First-principles data

optB88-vdW on rev-vdW-DF2 geometries gives an ordered monolayer of the phosphonic acid C11H26NO3P (R-PO(OH)2 → RPO3H* + ½ H2, R = 11-aminoundecyl) on pristine (111) facet of Au (areal density 4.58 nm⁻², 1-molecule supercell) (remark: this kind of calculation missed its lab check; such changes were mostly too negative; noisy by about 0.05 eV; without the herringbone reconstruction) a change in work function on coating of -1.09 eV.
rev-vdW-DF2 gives an ordered monolayer of the thiol C12H26S (R-SH → RS* + ½ H2, R = dodecyl) on bare CoSi2(111), ending in a Si-Co-Si trilayer (areal density 4.1 nm⁻², 2-molecule supercell) (remark: this kind of calculation missed its lab check; such changes were mostly too negative) a change in work function on coating of -1.67 eV.
r2SCAN+rVV10 on rev-vdW-DF2 geometries gives an ordered monolayer of the sulfonic acid C4H10O3S (R-SO3H → RSO3* + ½ H2, R = butyl) on bare RuAl(110) surface (areal density 3.19 nm⁻², 2-molecule supercell) (remark: this kind of calculation missed its lab check; r2SCAN+rVV10's magnetism here may be an artefact; such changes were mostly too negative) a change in work function on coating of -2.05 eV.
optB88-vdW on rev-vdW-DF2 geometries gives an ordered monolayer of the aminosilane C10H12F5NSi (O-H* + R-SiMe2(NMe2) → O-SiMe2R* + HNMe2, R = pentafluorophenyl) on 4H-SiC(0001) surface with 1 ML OH (one per outermost Si atom) (areal density 2.04 nm⁻², 1-molecule supercell) (remark: this kind of calculation missed its lab check; on the hexagonally stacked one of this polytype's two terraces; such changes were mostly too negative; the uncoated slab has two close forms, which differ in work function) a change in work function on coating (the step in the vacuum level, with no band bending) of 0.75 eV.
optB88-vdW on rev-vdW-DF2 geometries predicts that an ordered monolayer of the thiol C4H10S (R-SH → RS* + H*, R = butyl, H* on a surface anion) on uncoated beta-Ga2O3(010) (areal density 4.37 nm⁻², 3-molecule supercell) (remark: this kind of calculation missed its lab check; such changes were mostly too negative) has a change in work function on coating (the step in the vacuum level, with no band bending) of -1.48 eV.
optB88-vdW on rev-vdW-DF2 geometries predicts that an ordered monolayer of the silanetriol C18H40O3Si (O-H* + R-Si(OH)3 → O-Si(OH)2R* + H2O, R = octadecyl) on ZrO2(-111) (monoclinic), hydroxylated, 4.5 bridging OH·nm⁻² (areal density 2.25 nm⁻², 1-molecule supercell) (remark: this kind of calculation missed its lab check; such changes were mostly too negative; the silanes aren't cross-linked; protons moved, so the layer isn't quite the equation's product; includes a rearrangement of the surface) has a change in work function on coating (the step in the vacuum level, with no band bending) of -0.65 eV.
optB88-vdW on rev-vdW-DF2 geometries predicts that an ordered monolayer of the carboxylic acid C12H25NO2 (R-COOH → RCOO* + H*, R = 11-aminoundecyl, H* on a surface anion) on bare GaN(10-10) surface (areal density 4.06 nm⁻², 2-molecule supercell) (remark: this kind of calculation missed its lab check; such changes were mostly too negative) has a change in work function on coating (the step in the vacuum level, with no band bending) of -0.83 eV.
rev-vdW-DF2 predicts that an ordered monolayer of the carboxylic acid C5H10O2 (R-COOH → RCOO* + H*, R = butyl, H* on a surface anion) on bare hexagonal La2O3(0001) (4.99 molecules per nm², 2 per cell) (remark: this kind of calculation missed its lab check; such changes were mostly too negative; includes a rearrangement of the surface) has a change in work function on coating (the step in the vacuum level, with no band bending) of -0.39 eV.
rev-vdW-DF2 predicts that an ordered monolayer of the carboxylic acid C19H38O2 (R-COOH → RCOO* + ½ H2, R = octadecyl) on bare Pt(111) (3.75 molecules per nm², 1 per cell) (remark: this kind of calculation missed its lab check; such changes were mostly too negative) has a change in work function on coating of -1.83 eV.
r2SCAN+rVV10 on rev-vdW-DF2 geometries predicts that an ordered monolayer of the sulfonic acid C8H18O3S (R-SO3H → RSO3* + H*, R = octyl, H* on a surface anion) on clean rutile TiO2 (110) surface (areal density 5.23 nm⁻², 2-molecule supercell) (remark: this kind of calculation missed its lab check; sensitive to the slab's thickness; such changes were mostly too negative; not every molecule is bonded to the surface; protons moved, so the layer isn't quite the equation's product) has a change in work function on coating (the step in the vacuum level, with no band bending) of -0.94 eV.
BEEF-vdW on rev-vdW-DF2 geometries predicts that an ordered monolayer of the alcohol C10H5F17O (R-OH → RO* + ½ H2, R = 1H,1H,2H,2H-perfluorodecyl) on bare Co(0001) (3.81 molecules per nm², 2 per cell) (remark: this kind of calculation missed its lab check; such changes were mostly too negative) has a change in work function on coating of 0.47 eV.
BEEF-vdW on rev-vdW-DF2 geometries predicts that an ordered monolayer of the thiol C6H5F9S (R-SH → RS* + ½ H2, R = 1H,1H,2H,2H-perfluorohexyl) on pristine (110) facet of Ta (areal density 2.61 nm⁻², 1-molecule supercell) (remark: this kind of calculation missed its lab check; such changes were mostly too negative) has a change in work function on coating of -0.88 eV.
BEEF-vdW on rev-vdW-DF2 geometries gives an ordered monolayer of the alkyne C6H10 (R-C≡CH → RCC* + ½ H2, R = butyl) on pristine (111) facet of Ir (areal density 4.49 nm⁻², 2-molecule supercell) (remark: this kind of calculation missed its lab check; such changes were mostly too negative) a change in work function on coating of -2.10 eV.
rev-vdW-DF2 predicts that an ordered monolayer of the alkyne C12H5F17 (Si-H* + R-C≡CH → Si-CH=CHR*, R = 1H,1H,2H,2H-perfluorodecyl) on (110) face of Si with one Si–H bond per top-layer atom (areal density 3.19 nm⁻², 2-molecule supercell) (remark: this kind of calculation missed its lab check; such changes were mostly too negative) has a change in work function on coating (the step in the vacuum level, with no band bending) of 0.27 eV.
optB88-vdW on rev-vdW-DF2 geometries predicts that an ordered monolayer of the aminosilane C22H49NSi (O-H* + R-SiMe2(NMe2) → O-SiMe2R* + HNMe2, R = octadecyl) on m-HfO2(-111) (hydroxylated, terminal OH 2.3/nm², bridging OH 2.3/nm²) (areal density 2.29 nm⁻², 1-molecule supercell) (remark: this kind of calculation missed its lab check; such changes were mostly too negative) has a change in work function on coating (the step in the vacuum level, with no band bending) of -0.37 eV.
rev-vdW-DF2 gives an ordered monolayer of the thiol C12H26S (R-SH → RS* + ½ H2, R = dodecyl) on bare TiC(100) surface (areal density 3.57 nm⁻², 1-molecule supercell) (remark: this kind of calculation missed its lab check; such changes were mostly too negative) a change in work function on coating of -1.80 eV.